* gas-phase dissociative electron attachment e⁻ + AlMe(dmae) → Al(dmae) + CH3⁻, dmae: 2-dimethylaminoethoxo: PBE0-D3(BJ)//ωB97X-D3(BJ) (remark: not checked against measurements) thermochemical threshold energy at 0 K 1.96 eV
* Hf<sub>0.5</sub>Zr<sub>0.5</sub>O<sub>2</sub>:Ce (Pca2₁, Ce on 6.25% of cation sites), (111) film biaxially strained by -2%, one Hf<sub>15</sub>Zr<sub>15</sub>Ce<sub>2</sub>O<sub>64</sub> SQS, P reversal in 32 f.u., lowest path found, path unconstrained: HSE06 on r2SCAN+rVV10 geometries theoretical band gap (at the transition state) 4.02 eV
* wurtzite GaN with 33.3% Y on the cation sublattice, (0001) layer biaxially strained by 0%, one Ga<sub>32</sub>Y<sub>16</sub>N<sub>48</sub> quasirandom cell, no configurational averaging: PBEsol (remark: not checked against measurements) longitudinal sound speed along c at open circuit 6.34 km/s
* La<sub>2</sub>Rh<sub>2</sub>In (P4/mbm), r2SCAN-optimized geometry: HSE06 + Boltzmann transport with a constant relaxation time (remark: the same calculation in r2SCAN missed its lab check on Hall coefficients for a constant mean free path) ordinary weak-field Hall coefficient at 295 K (negative if electron-like) (field along a) -3.14 ×10⁻¹⁰ m³/C, ordinary weak-field Hall coefficient at 295 K (negative if electron-like) (field along c) -10.5 ×10⁻¹⁰ m³/C, ordinary weak-field Hall coefficient at 295 K (negative if electron-like) (averaged over directions) -5.58 ×10⁻¹⁰ m³/C
* transition state (HfCl<sub>4</sub> + Si(OH)(CH<sub>3</sub>)(OSiH<sub>3</sub>)<sub>2</sub> → Hf(OSi(CH<sub>3</sub>)(OSiH<sub>3</sub>)<sub>2</sub>)Cl<sub>3</sub> + HCl, gas phase), singlet path; second reactant: a molecular model of a silanol beside a methyl; surface modeled: a low-k organosilicate: ωB97X-D3(BJ) (remark: another of the model's groups binds in the highest saddle, which may lie too low) H-Cl distance (forming bond) 1.41 Å, H-Cl Mayer bond order (forming bond) 0.69
* amorphous HfO<sub>2</sub> surface with an OH density of 6.7 nm⁻², reaction O-H* + HfCp2Cl2 → O-Hf(C5H5)2Cl* + HCl (HfCp2Cl2 = dichlorobis(cyclopentadienyl)hafnium) at a full inhibitor layer of aniline (bound by aniline + OH* → C6H6N* + H2O; 4.2 per nm²), less one molecule per cell,, lateral cell area 1.19 nm², under 10 Pa of gas: transition-state theory on ωB97M-V//r2SCAN+rVV10 (remark: not checked against measurements; from a constrained structure, not a true saddle; one patch of a glass that a learned potential made; with estimated vibrations) log10 of the rate constant of the reaction from the adsorbed state in s⁻¹ (250 °C) -3.0
* aqueous-phase Si-C bond scission by acidic hydrolysis (H<sub>3</sub>O⁺) in the Si(CH<sub>2</sub>SiH<sub>3</sub>)<sub>2</sub>F-CH<sub>2</sub>SiH<sub>3</sub> cluster model of SiC or SiCO, 3 more waters included explicitly, 1 mol dm⁻³ etchant, proceeds directly with no adduct: r2SCAN-D4/SMD//B3LYP-D4 (remark: this method missed its lab check; probably too high, as the hydronium must stay beside the bond) Gibbs energy of the reactant complex relative to the separated reactants (25 °C) 39.9 kJ/mol, Gibbs energy of the first transition state relative to the separated reactants (2 H transfers, 25 °C) 158.7 kJ/mol, Gibbs energy of the intermediate relative to the separated reactants (with the bond whole, 25 °C) 155.7 kJ/mol, Gibbs energy of the product complex relative to the separated reactants (25 °C) -48.3 kJ/mol
* diamond cubic Si (Fd-3m), Au on Si's site, in its lowest form at each charge: r2SCAN (remark: the spin is unsure) relaxation volume (charge 0) 2.4 Å³, slope of the formation energy with tensile biaxial strain in the (001) plane (charge 0, minimum over orientations) -135 meV/%, slope of the formation energy with tensile biaxial strain in the (001) plane (charge 0, maximum over orientations) 40 meV/%, slope of the formation energy with tensile strain under uniaxial stress along [110] (charge 0, minimum over orientations) -107 meV/%, slope of the formation energy with tensile strain under uniaxial stress along [110] (charge 0, maximum over orientations) 19 meV/%
* Ir(111) (clean surface), surface Ir atom (bonded to 9 Ir, and to Sn of the adsorbate; 0.1 Å above the adsorbate-free surface's top heavy atom) beside reacted SnCl4 (split into Cl3Sn (on Ir) and Cl (on Ir)), surface concentration Γ = 0.98 nm⁻²: RPBE ΔSCF on r2SCAN+rVV10 geometries (remark: its lab check passed, but had no case like this; other products may be lower) core-level Ir 4f7/2 binding energy (from the Fermi level, calibrated to one measured line) 60.31 eV, core-level Ir 4f7/2 binding-energy shift (relative to the substrate's own line) -0.50 eV
* Nb adatom on bare TiN(100): RPBE (remark: the same calculation in r2SCAN+rVV10 missed its lab check on barriers; the program warned about an electronic state) hopping diffusion barrier in the easiest direction 0.332 eV
* beta-Si<sub>3</sub>N<sub>4</sub> (P6<sub>3</sub>/m), Si<sub>i</sub>, charge -3, spin 1/2, about C3h symmetry, nucleus: Si with 3 Si at 2.34 Å, part of the defect and with the most spin: PBEsol on HSE06 geometries net spin on the atom (in its Voronoi cell) 0.607 electrons
* gaseous Nb(NtBu)Cl3⁺, doublet, cation of: (tert-butylimido)trichloroniobium: ωB97X-D3(BJ) Nb-N distance 1.825 Å, shortest Nb-Cl distance (center to ligand) 2.214 Å, longest Nb-Cl distance (center to ligand) 2.225 Å, smallest Cl-Nb-Cl angle 109 degrees, largest Cl-Nb-Cl angle 115 degrees, smallest Cl-Nb-N angle 106 degrees
* Rh(CH2CHCH2) adsorbed on Rh(111) precovered with 11.9 O per nm², 1.01 nm² cell: optB88-vdW//rev-vdW-DF2 (remark: the same calculation in rev-vdW-DF2 missed its lab check on clean surfaces; the layer rearranges into a higher form than its reference, and a lower one may exist) formation energy (against Rh(s), CH4(g) and H2(g)) 3.15 eV, change in adsorption energy from the clean surface (positive if weaker) 0.15 eV
* dissociative ionization of gaseous RuF2Cl into RuF2 + Cl⁺ + 2 e⁻ by electron impact: PBE0-D3(BJ)//ωB97X-D3(BJ) (remark: not checked against measurements) thermochemical threshold energy at 0 K 15.49 eV
* wurtzite ZnO (P6<sub>3</sub>mc), V<sub>Zn</sub>, ground-state structure at each charge state q: DD-r2SCAN (remark: not checked against measurements) relaxation volume (charge -1, Fermi level at the valence band top) 2.4 Å³, relaxation volume (charge -1, Fermi level at the conduction band bottom) -0.1 Å³, slope of the formation energy with tensile biaxial strain in the (001) plane (charge -1, Fermi level at the valence band top) -19 meV/%, slope of the formation energy with tensile strain under uniaxial stress along [100] (charge -1, Fermi level at the valence band top, minimum over orientations) -9 meV/%, slope of the formation energy with tensile strain under uniaxial stress along [100] (charge -1, Fermi level at the valence band top, maximum over orientations) -3 meV/%
* SiO<sub>2</sub>/Si(001), Si atom (bonded to 2 O at 1.62 to 1.63 Å and 2 Si at 2.40 to 2.43 Å; 1.4 Å from the defect's centre; 0.1 Å into the amorphous SiO2 from the interface) at an O vacancy (charge 0; 1.4 Å into the amorphous SiO2 from the interface) in a stack: HSE06 ΔSCF (remark: atoms' shifts narrowly missed their lab check; one small model of the interface; the frozen core made Si's shifts 12% too large in test molecules) core-level Si 2p binding-energy shift (relative to the same atom without the defect) -0.41 eV
* IrAl (Pm-3m), freestanding 0.83-nm-diameter nanowire oriented along the [100] direction, Al<sub>6</sub>Ir<sub>6</sub> per period, 12 atoms in total: r2SCAN mean change in bond length on relaxing from the ideal cut -1.6 %, largest distance between nuclei across the wire 7.2 Å
* non-crystalline SiOCN with 11 atom % H (represented by Si<sub>40</sub>O<sub>40</sub>N<sub>18</sub>C<sub>10</sub>H<sub>14</sub>), reaction Si-C + HF → Si-F + H-C of one molecule with one Si-C bond, for one 1.98 Å Si–C bond selected for low product energy, attacked Si coordinated by 3 O and 1 C, leaving C by 2 H and 2 Si, at 101°, 102° and 140° to the breaking bond: r2SCAN+rVV10 (remark: this method missed its lab check on reaction energies; the glass is a bond-switching model) free energy of reaction (each gas at 1 bar, 25 °C) -3.03 eV, free energy of reaction (each gas at 1 bar, 400 °C) -2.50 eV, free energy of reaction (each gas at 1 bar, 900 °C) -1.81 eV
* MoOBr<sub>4</sub> on Si-terminated hexagonal MoSi<sub>2</sub>(10-11): optB88-vdW//rev-vdW-DF2 (remark: the same calculation in rev-vdW-DF2 missed its lab check on binding energies; the surface itself rearranges) harmonic free energy of adsorption at 10 Pa (200 °C) -1.99 eV, harmonic free energy of adsorption at 10 Pa (300 °C) -1.69 eV, harmonic free energy of adsorption at 10 Pa (400 °C) -1.40 eV
* gaseous TiF3⁺, singlet, cation of: titanium trifluoride: ωB97X-D3(BJ) zero-point energy 0.201 eV
* bare Cu(111) slab, reaction Ru(EtCp)(NC4H4) → Ru(NC4H4)* + EtCp* (Ru(EtCp)(NC4H4) = (ethylcyclopentadienyl)(pyrrolyl)ruthenium), supercell area of 0.88 nm²: optB88-vdW//r2SCAN+rVV10 (remark: r2SCAN+rVV10 missed its lab check on barriers; crowded by its periodic images; the saddle may be that of another motion) transition-state energy (relative to the separated reactants) 1.02 eV
* an intermediate of the gas-phase ligand exchange MoO2Br2 + AlH(CH3)2 → MoH(O)2Br + Al(CH3)2Br, singlet, with both the old and the new bonds: ωB97M-V//ωB97X-D3(BJ) (remark: not checked against measurements) enthalpy at 298 K relative to the separated reactants -98.7 kJ/mol
* Si-rich hydrogenated amorphous silicon nitride (a-SiN:H, 13 at.% H, Si<sub>52</sub>N<sub>56</sub>H<sub>16</sub> supercell), reaction Si-H + H2O → Si-OH + H2 of one molecule with one Si-H bond, at one 1.49 Å bond picked for a low transition state and for a low product, with the attacked Si bonded to 2 H and 2 N, and the leaving H to 1 Si: rev-vdW-DF2 on r2SCAN+rVV10 geometries (remark: not checked against measurements; the glass is a bond-switching model) energy of the molecule beside the bond before it reacts (relative to the free gas and the empty glass) -0.42 eV
* Si<sub>28</sub>B<sub>6</sub>P<sub>4</sub>O<sub>75</sub> model of BPSG with three B and two P for every 14 Si, one CO molecule, at one cell's bottleneck, in a ring of 5 Si, 1 B, 1 P and 7 O atoms, centred 2.26 Å from the nearest atom of the undisturbed glass, closest contact C to B 2.58 Å: r2SCAN+rVV10 (remark: not checked against measurements; the glass is a bond-switching model) barrier to permeation (highest point of the easiest path through the glass, relative to the free gas) 0.61 eV, barrier to diffusion (highest point of the easiest path through the glass, relative to the lowest site) 0.89 eV, zero-point correction to the barrier to permeation 0.05 eV